{"formula": "an antiparallel bilayer of ZrSe2 in AbC AcB stacking", "case": "sites lettered from the bottom, anions in capitals, doped by two symmetric gates, carriers at 300 K, atoms held fixed, steps are vacuum above minus below, each extrapolated to the plane midway between the outermost atoms", "xc": "rev-vdW-DF2 with spin-orbit coupling", "remark": "the same calculation in r2SCAN+rVV10 missed its lab check", "electrostatic potential difference across the stack at a hole concentration of 3×10¹³ cm⁻² [mV]": 54.6, "electrostatic potential difference across the stack at a hole concentration of 1×10¹³ cm⁻² [mV]": 64.3, "electrostatic potential difference across the stack at a hole concentration of 0.3×10¹³ cm⁻² [mV]": 77.1, "potential jump at n = p = 0 [mV]": 84.8, "potential step ΔV at 0.3×10¹³ cm⁻² electron doping [mV]": 68.6, "potential step ΔV at 1×10¹³ cm⁻² electron doping [mV]": 43.1}